DFT results

HSE06 predicts that CoSc2VN4 (P-1) (remark: the magnetic order is undecided) has a maximum magnetic moment on an individual atom of 2.17 μB, a magnetization of 0.00 T and a lowest energy among non-FM spin configurations, referenced to FM of -7 meV per magnetic atom.
r2SCAN+rVV10 predicts that BaAuF6 (C2/m) has a maximum magnetic moment on an individual atom of 0.40 μB, a magnetization of 0.00 T and a lowest energy among non-FM spin configurations, referenced to FM of -12 meV per magnetic atom.
r2SCAN gives Sc2Zr (P63/mmc) a maximum magnetic moment on an individual atom of 0.30 μB, a magnetization of 0.15 T, an abs(P(EF)) of 11 % and a lowest energy among non-FM spin configurations, referenced to FM of 10.5 meV per magnetic atom.
r2SCAN gives Mg2CoRh5B2 (P4/mbm) a maximum magnetic moment on an individual atom of 2.32 μB, a magnetization of 0.30 T, an abs(P(EF)) of 26 % and a lowest energy among non-FM spin configurations, referenced to FM of 7 meV per magnetic atom.